First-principles data

Compound, System, Functional, Remark, Activation barrier (from the adsorbed state) [eV], Transition-state energy (relative to the separated reactants) [eV], Reverse barrier (from the adsorbed products) [eV], "Overall barrier (largest rise from any state to a later one, desorption included) [eV]"
OH-terminated α-cristobalite SiO2(101) with 4.9 OH nm⁻² as single silanols, "reaction O-GeCl3* + NH3 → O-GeCl2(NH2)* + HCl (co-reactant's ligand exchange; following O-H* + GeCl4 → O-GeCl3* + HCl; the grafted Ge is bonded to one O of the surface), 1.63 nm² supercell", rev-vdW-DF2//r²SCAN+rVV10, r2SCAN+rVV10 missed its lab check on barriers, 0.72, -0.10, 0.17, 1.01